Compound, Space group, Theory, Result, experiment
Bi4SnTe7, "P-3m1, #164", r2SCAN+rVV10, modulus of rigidity (G) 20 GPa; Young's modulus 49 GPa, -
KBa8Pt4, "C2/m, #12", r2SCAN, formation energy from the elements -0.66 eV per atom, -
Gd3Al5O12 garnet, -, r2SCAN, density 5.98 g/cm^3; energy relative to competing phases -7 meV atom⁻¹; E_coh 6.72 eV per atom, "density = 5.97 g/cm³ (garnet, theoretical density from lattice constant)"
In2GeTe, "I-42d, #122", PBEsol, K0 42 GPa, -